{"compound": "aluminum arsenide", "system": "F_i defect, charge state -1, free-carrier scattering neglected, defect concentration 1 × 10²⁰ cm⁻³", "method": "PBEsol (partly with r²SCAN force constants) + T-matrix and Boltzmann transport", "remark": "the same calculation in r2SCAN missed its lab check on dopants that give free carriers; the defect's scattering is probably a little low", "lattice thermal conductivity at 300 K with a boundary scattering length of 20 nm [W/mK]": 6.17, "lattice thermal conductivity at 300 K with a boundary scattering length of 100 nm [W/mK]": 12.5, "lattice thermal conductivity at 300 K with a boundary scattering length of 1000 nm [W/mK]": 22.6}
{"compound": "perovskite-phase CaTiO3 with Na occupying 4 of the Ca sites and Ta occupying 4 of the Ti sites in 8 formula units", "system": "single SQS, zero stress, space group P1, pseudocubic axes with a ≤ b ≤ c", "method": "PBEsol", "remark": "not checked against measurements; the perovskite cell's tilts and polarity may come from its cation order; includes local shifts around the defects", "polar displacement parallel to a averaged over titanium sites [angstrom]": 0.002, "average b-axis polar displacement of titanium atoms [angstrom]": 0.031, "c component of the average Ti polar displacement [angstrom]": 0.088}
{"compound": "germanium", "system": "nearest-neighbor S_Ge–F_i pair, at the measured lattice, charge +1, atom: S with 4 Ge at 2.45 to 3.00 Å, part of the defect", "method": "r2SCAN", "ground-state Bader charge of S [e]": -0.77}
{"compound": "silicon carbodiimide nitride", "space_group": "Aea2, No. 41", "system": "Re_Si defect", "method": "HSE06", "remark": "the carriers may be the host's own; a charge may not be stable", "minimum stable charge state [e]": -3}
{"compound": "OH-terminated amorphous InGaZnO4 (6.9 OH nm⁻²)", "system": "band of the O-H stretch of OH bonded to Ga (one mode per cell) at the reacting site after the step O-H* + O-AlMe2* → (O)2AlMe* + CH4 (earlier: AlMe3 monomer binds at O-H and loses Me as CH4), 1.2 nm² per periodic cell", "method": "r²SCAN+rVV10", "remark": "one small patch, and a learned potential made the glass; the product may have lower forms", "mean bond distance of the stretching bonds [angstrom]": 0.962}
{"compound": "HZO", "space_group": "P2_1, No. 4", "system": "Au_i defect, ordered alloy", "method": "HSE06", "remark": "a lower state may be missing; spin-orbit coupling matters here, and is left out; the carriers may be the host's own; less sure for a partly filled d or f shell; a charge may not be stable; the host's gap may be too narrow; this method missed its lab check", "E(4+/3+) - E_VBM [eV]": 0.29, "E_CBM - E(4+/3+) [eV]": 5.44}
{"compound": "bare Rh(111)", "system": "band of the rock of CH3 bonded to two Rh (the lower in wavenumber of 2 such; one mode per cell) at the reacting site after the step AlMe3 → AlMe2* + Me*, 1.0 nm² cell", "method": "PBEsol", "remark": "not checked against measurements; the product may have lower forms", "infrared band strength per cell for out-of-plane polarisation [km/mol]": 0.1}
{"compound": "GeH3F + HF → GeH2F2 + H2 (gas-phase protonolysis)", "method": "r²SCAN-D4//ωB97X-D3(BJ)", "enthalpy of reaction at 298 K [kJ/mol]": -68.1}
{"compound": "amorphous In-Ga mixed oxide with a molar In-to-Ga ratio of 1:5", "system": "Ga atom (bonded to 5 O; 3.95 Å from the defect) (the lower in shift of 2 such) at an O vacancy holding one H (charge -1; as H on metal; the missing O was bonded to 3 Ga; nearest metals Ga at 1.8 Å, Ga at 1.8 Å, Ga at 2.6 Å, Ga at 3.4 Å and Ga at 3.5 Å)", "method": "r2SCAN", "remark": "not checked against measurements; a learned potential made the glass; metals trap two of the electrons, and in HSE06 such forms are almost never as stable as charge +1; includes a lasting rearrangement of the glass; without the cell's charged background, about 0.2 eV higher per unit of positive charge; with the core hole its sign may differ", "Ga 1s BE shift (initial state only) vs. mean Ga BE of the defect-free film [eV]": 0.01, "change in the atom's initial-state Ga 1s binding energy on introducing the defect [eV]": -0.12}
{"compound": "rock-salt MgO:Hf with 2 Hf substituting for Mg and 2 Mg vacancies, 16 formula units", "system": "lowest-energy arrangement among those sampled, no residual stress, space group C2/m, pseudocubic axes a ≤ b ≤ c, single domain, 0 K, constant-strain conditions", "method": "r²SCAN+rVV10 with PBEsol's Born charges and ε∞", "remark": "not checked against measurements; r2SCAN+rVV10 misses the rise in permittivity seen in real (Be,Mg)O films", "large-signal permittivity along c over ±1 MV/cm": 13.1, "P_ind along c (E = 1 MV/cm) [μC/cm²]": 1.07, "dielectric energy density at an applied field of 1 MV/cm in the c direction [J/cm³]": 0.53}
{"compound": "amorphous In-Ga-Zn-O (In:Ga:Zn = 5:1:6)", "system": "O atom (neighbours Zn at 1.88 Å (which has 3 O), In at 2.06 Å (4 O), In at 2.12 Å (5 O); 2.43 Å from the defect) at an O vacancy (charge +2; the missing O was bonded to 3 In and 1 Ga; nearest metals In at 2.4 Å, In at 2.5 Å, Ga at 2.6 Å, In at 2.8 Å and Zn at 3.4 Å)", "method": "r²SCAN ΔSCF", "remark": "not checked against measurements; a learned potential made the glass; without the cell's charged background, about 0.2 eV higher per unit of positive charge", "O 1s XPS binding energy shift vs. the mean over O atoms in the defect-free film [eV]": 0.27}
{"compound": "S-doped InN (P63mc, 6.25% of N sites substituted, 2.0×10²¹ cm⁻³)", "system": "periodically repeated neutral dopants, lattice constants fixed at the undoped r2SCAN values, no SOC", "method": "HSE06 on r²SCAN geometries", "remark": "not checked against measurements", "band velocity at the Fermi surface normalized to the undoped band's (corrected for the dopant array's band folding)": 1.01, "spectral weight retained by the unfolded band at EF [%]": 93, "projection of the band onto S atoms at the Fermi surface [%]": 1.8, "host band weight on the substitution site before doping (at the Fermi surface) [%]": 3.8}
{"compound": "Si (Fd-3m) with Mg on 0.781% of the Si sites (3.9×10²⁰ cm⁻³)", "system": "periodic array of neutral dopants, at the undoped r2SCAN lattice, no spin-orbit coupling", "method": "LAK on r²SCAN geometries", "remark": "not checked against measurements; its carriers are neither clearly free nor bound", "total magnetization per dopant atom [μB]": 2, "spin magnetic moment at the Mg site [μB]": 0.06, "moment carried by the atoms neighbouring magnesium [μB]": 0.42}
{"compound": "zirconium diffusion along the CSL heterointerface of Cu(111) and Ru(0001)", "system": "13:12 coincidence cell, rotation angle 16.1°, Ru strained by -2.7% and -2.7%", "method": "r2SCAN", "remark": "this method missed its lab check; an idealized interface", "relative stability of substitutional Zr (energy above the lowest-energy Zr state there) [eV]": 0.00, "substitutional zirconium–copper vacancy pair energy relative to the most stable zirconium state there [eV]": 0.53}
{"compound": "unsupported 6-cation-layer (111) slab cleaved from ferroelectric o-ZrO2 (Pca21)", "system": "polar axis c, with 1 × (OH⁻ added on the positive face and H⁺ added on the negative face), doped with 2 N for O and 1 O vacancy per 46 Å² cell, dopants in the outermost cation layer at the polarization's negative face", "method": "r²SCAN+rVV10", "remark": "not checked against measurements; includes a lasting rearrangement of the host", "mean number of cations bound to NH": 3, "mean bond length of NH [Å]": 2.32, "mean Bader charge of NH [e]": -1.25, "mean cation CN of N": 3, "mean distance from N to its bonded neighbours [angstrom]": 2.110, "average Bader charge on the nitrogen atoms [e]": -1.65}
{"compound": "amorphous In-Ga-Zn-O (In:Ga:Zn = 3:2:1)", "system": "O atom (bonded to 1 In, 1 Ga and 2 Zn; 2.70 Å from the defect) at an O vacancy (charge +2; the missing O was bonded to 1 In, 2 Ga and 1 Zn; nearest metals In at 2.3 Å, Ga at 2.3 Å, Ga at 2.4 Å, Zn at 2.9 Å and Ga at 3.0 Å)", "method": "r2SCAN", "remark": "not checked against measurements; a learned potential made the glass; without the cell's charged background, about 0.2 eV higher per unit of positive charge; with the core hole its sign may differ", "O 1s BE shift (initial state only) vs. mean O BE of the defect-free film [eV]": 0.44, "change in the atom's initial-state O 1s binding energy on introducing the defect [eV]": 0.14}
{"compound": "aminated monoclinic HfO2(001), with 3.8 bridging NH2 and 3.8 bridging OH per nm²", "system": "surface Hf atom (bonded to 6 O, and to O of the adsorbate; 1.6 Å below the adsorbate-free surface's top heavy atom) beside reacted HCOOH (split into CHO2 (on Hf) and H (on N)), coverage 0.95 per nm²", "method": "r²SCAN+rVV10", "remark": "the surface is metastable, as it has a lower form; other products may be lower", "shortest Hf–O bond [angstrom]": 2.00, "longest Hf–O bond [angstrom]": 2.22, "surface–adsorbate Hf–O bond length [angstrom]": 2.37}
{"compound": "vanadium nitride", "space_group": "P-6m2, No. 187", "system": "vacancy-mediated gold diffusion, on the N sublattice, in a pair with one N vacancy", "method": "r2SCAN", "remark": "not checked against measurements", "solute–vacancy binding energy (positive = attractive) [eV]": 1.26}
{"compound": "wurtzite AlN", "space_group": "P63mc", "system": "Sc on Al's site next to a vacancy of Al, charge -2, spin 1/2, about C1 symmetry, nucleus: Sc with 5 N at 1.93 to 2.72 Å, part of the defect, 4.36 Å from the atom with the most spin", "method": "HSE06", "remark": "not checked against measurements", "e²qQ/h of ⁴⁵Sc [MHz]": -31.9, "EFG asymmetry parameter η": 0.86}
{"compound": "bare (111)-oriented platinum surface", "system": "surface Pt atom (bonded to 9 Pt, and to As of the adsorbate; 0.1 Å above the adsorbate-free surface's top heavy atom) beside intact adsorbed AsH3, coverage = 0.94/nm2", "method": "r²SCAN+rVV10", "remark": "at best metastable, as a reacted form is lower", "lower end of the Pt–Pt bond-length range [angstrom]": 2.81, "length of the longest platinum–platinum bond [angstrom]": 2.84, "surface–adsorbate Pt–As bond length [angstrom]": 2.33}
{"compound": "gas-phase ligand metathesis of allyldicarbonyl(cyclopentadienyl)molybdenum with GeH4 giving dicarbonyl(cyclopentadienyl)hydridomolybdenum and GeH3CH2CHCH2", "method": "r²SCAN-D4//ωB97X-D3(BJ)", "remark": "not checked against measurements", "singlet TS enthalpy at 298 K with respect to the isolated reactants (step 1 of 2) [kJ/mol]": 150.2}
{"compound": "the aqueous cleavage of the B-O bond of B(OH)2-OSi(OH)3 (a cluster model of borosilicate glass) by H3PO4 with H3O⁺", "system": "3 further explicit waters, etchant at 1 mol/L, its parts already together, associative path", "method": "PBE0-D3(BJ)/SMD//B3LYP-D4", "remark": "this method missed its lab check", "free energy of activation ΔG_act (25 °C, max. rise from reactants or any prior minimum) [kJ/mol]": 58.5, "log10 of the Eyring rate constant per bond (s⁻¹) at 25 °C and 1 M preassociated etchant": 2.5}
{"compound": "Nb4N3", "space_group": "I4/mmm, No. 139", "system": "Mg_Nb defect, most favorable crystallographically distinct site", "method": "r2SCAN", "Bader charge on Mg [e]": 1.70, "magnetic moment on the Mg atom [μB]": 0, "defect relaxation volume [Å³]": -1.0, "minimum Mg-N distance [angstrom]": 2.16}
{"compound": "decomposition of SiHCl3* to SiCl3* + H* on Ru/Si-terminated RuSi(110) in the CsCl structure type, preloaded with 14.4 Si/nm²", "system": "slab cell with a surface area of 0.97 nm²", "method": "rev-vdW-DF2", "silicon-hydrogen distance in the activated complex (bond being broken) [angstrom]": 1.60, "absolute value of the transition-state imaginary frequency, frozen slab [cm⁻¹]": 86, "net Bader charge of the adsorbate at the transition state [e]": -0.38, "ΔZPE‡ (forward) [eV]": -0.08}